Calculated properties

Crystal & Symmetry & Case & Method & ¹⁷O isotropic hyperfine coupling constant [MHz] & b(¹⁷O) in A∥ = a + 2b [MHz] & ¹⁷O quadrupolar coupling constant CQ [MHz] & Site spin magnetisation (Voronoi-cell integration) [electrons] \\
\hline
monoclinic HfO2 & P21/c & C on O's site next to F on O's site, charge +2, spin 1/2, on the O site with 3 Hf at a mean 2.08 Å and the O site with 3 Hf at a mean 2.08 Å, about C1 symmetry, nucleus: O with 4 Hf at 2.09 to 2.23 Å, 2.68 Å from the atom with the most spin & DD-PBE0 on HSE06 geometries & -5.63 & -2.12 & -0.91 & 0.015 \\
alpha-quartz SiO2 & P3221 & interstitial Fe, charge +1, spin 3/2, about C2 symmetry, nucleus: O with 2 Si at 1.61 to 1.63 Å, 2.95 Å from the atom with the most spin, mean of 2 alike & DD-PBE0 on HSE06 geometries & 1.02 & -0.42 & -5.51 & -0.001 \\